First-principles data

Y2MgCu2 (P4/mbm), (210)-oriented surface; r²SCAN; work function φ: 3.30 eV
C15 SrPt2, (100)-oriented surface; r²SCAN; surface energy σ: 1.19 J/m²
TaV3C (Pnma), (201) surface; r²SCAN; surface energy σ: 3.09 J/m²
NiSn(BO3)2 (R-3); HSE06; calculated smallest direct gap: 5.59 eV; ρ: 5.18 g/cc; energy relative to competing phases: -21 meV per atom
PtGeBi (P2/m), (110) surface; r²SCAN; adsorption energy E_ads of O at the r2SCAN level: -0.04 eV; *OH adsorption energy ΔE from r2SCAN: -0.32 eV; r2SCAN adsorption energy of O relative to that of OH: 0.28 eV
cubic strontium zirconium oxide; DD-r2SCANH with spin-orbit coupling; calculated E_gap: 5.89 eV
VSe (vanadium(II) selenide) (P6_3/mmc); r²SCAN; bulk modulus: 84 GPa
ZrTiAs2 (P4/mmm); r²SCAN; formation energy: -1.09 eV atom⁻¹